At the DFT-LDA level, Ca$_{4}$SeSF$_{4}$ (Cmmm) (remark: doubtful: it includes the strain energy of another functional's geometry) shows a formation energy per atom of -3.3 eV atom⁻¹.